Cs2SiF6 [Fm-3m], (331) surface / r²SCAN+rVV10 / surface energy: 0.24 J/m2
rhombohedral TiGeF6 [R3, No. 146], (11-20) face / r²SCAN / surface energy: 0.13 J/m2
triclinic MoSn3AlHg4Ag7Te8Se8 [P1, No. 1], (010) face / r²SCAN+rVV10 / surface energy: 0.35 J/m2
cubic Zn3Mg12GeSe16 [I-43m, No. 217], (110) face / r²SCAN (remark: perhaps lowered by a distortion) / surface energy: 0.72 J/m2
cubic Zn5I2O12 [Pn-3, No. 201], (111) face / r²SCAN / surface energy: 0.90 J/m2
Al5GeSe4 [P31m], (0001) surface / r²SCAN / surface energy: 0.03 J/m2
Na2SnS3 [C2/m], (111) surface / r²SCAN+rVV10 / surface energy: 0.56 J/m2
rhombohedral CrLi2O4 [R-3, No. 148], (21-31) face, spin-restricted / r²SCAN+U / surface energy: 0.42 J/m2
orthorhombic AlBeZnPN4 [Pna2_1, No. 33], (310) face / r²SCAN / surface energy: 1.88 J/m2
rhombohedral AlCo4Si3 [R3, No. 146], (11-20) face / r²SCAN / surface energy: 2.26 J/m2
Ni45Ag14Ge16 [P-3], (0001) surface / r²SCAN / surface energy: 0.75 J/m2
tetragonal Be5Sb2Te4 [I4_1/amd, No. 141], (103) face / r²SCAN+rVV10 (remark: may be polar) / surface energy: 0.70 J/m2
hexagonal La3CSb [P6_3/mmc, No. 194], (30-31) face / r²SCAN / surface energy: 0.75 J/m2
cubic InZr3 [Pm-3n, No. 223], (221) face / r²SCAN / surface energy: 1.78 J/m2
tetragonal RuNiW2 [I4/mmm, No. 139], (112) face, spin-restricted / r²SCAN / surface energy: 2.90 J/m2
orthorhombic ZnSiP2 [Pna2_1, No. 33], (010) face / r²SCAN / surface energy: 0.93 J/m2